First-principles data

formula  case  functional  remark  ΔE relative to the polar phase [meV per 5-atom cell]
α-In2Se3-like monolayer In2S3  in a form with sixfold metals and the middle anion moved along a lattice vector, on its own relaxed lattice  DFT-PBEsol  not checked against measurements  -54.96